| crystal | symmetry | system | method | density of states within about 0.4 eV of the Fermi energy [states/eV per atom] |
|---|---|---|---|---|
| Ag6Y2Ca | P6/mmm | point defect Y_{Ag}^0, simulation box of 27 atoms | vdW-DF-cx | 0.652 |
| Co4TiGe6 | I-42m | - | HISS | 0.318 |
| Al4PtCo3 | P4/mmm | point defect Ge_{Al}, 1/16 substitution | HSE06 | 0.230 |
| Zn2Ni3Hf | P-3m1 | point defect Cd_{Zn} (next to 3 Hf, 8 Ni and 3 Zn), 1/12 substitution | AM05 | 0.601 |